monoclinic C11H8Br2 [P21, no. 4]; r2SCAN+rVV10; calculated Eg: 2.38 eV
cubic PbZrO3 [Pm-3m]; DFT-HSE06; calculated Eg: 3.48 eV